Simulation summary

Q: What does r2SCAN give for Sr₄Ca₂CuNi₄O₁₅ (C2, No. 5) (remark: the magnetic order is undecided)?
A: The maximum on-site magnetic moment is 0.47 μ_B, the saturation magnetic polarisation J_s is 0.04 T and the ferromagnetic stabilization energy relative to the lowest competing magnetic order is 1 meV per magnetic atom.

Task: estimate the r2SCAN result for BeGa₂₃Nb₅PO₄₈ (Cm, No. 8) (remark: or more).
Answer: hole effective mass in the heaviest direction 50 m0

Task: estimate the r2SCAN result for the (001) facet of K₄ZnO₃ (Cc, No. 9).
Answer: surface energy 0.35 J m-2

Q: What does PBEsol give for Cs₃Sc₈Th₃Se₁₆ (R3̄m, No. 166)?
A: The formation energy is -1.66 eV/atom.

Task: estimate the r2SCAN+rVV10 result for manganese(II) bromide (P3̄m1, No. 164).
Answer: magnetic moment 0.00 μB/atom

Q: What does r2SCAN give for Sr2Ga(PO4)(OH)4 (I-4)?
A: The V/N is 11.3 Å³/atom.

Task: estimate the r2SCAN result for the (001) facet of SrCoGe₂ (Cmcm, No. 63).
Answer: E_vac − E_F 3.73 eV

Q: What does r2SCAN give for MgGe28MoTe6Se24 (P1)?
A: The calculated density is 5.39 g/cm^3, the decomposition energy ΔE_d (compound minus competing phases) is 113 meV atom⁻¹, the atomization energy per atom is 3.32 eV/atom and the electronic density of states at the Fermi level N(E_F) is 0.17 per eV per atom.

Q: What does RPBE give for the (010) facet of LuNiAg (Cmcm, No. 63)?
A: The adsorption energy of atomic hydrogen at the GGA-RPBE level is 0.14 eV, the adsorption energy of CO calculated with the RPBE functional is -0.27 eV and the RPBE-calculated ΔE_ads(H) − ΔE_ads(CO) is 0.41 eV.

Q: What does r2SCAN+rVV10 give for CsSiF₅ (R3m, No. 160)?
A: The formation energy is -3.41 eV/atom.

Task: estimate the r2SCAN result for CrSn₆Ge₆Te₁₃ (P1, No. 1).
Answer: shear modulus 15 GPa and tensile modulus 38 GPa

Q: What does r2SCAN give for Ba₂ZnHfO₅ (Imma, No. 74)?
A: The V/N is 15.3 Å³/atom.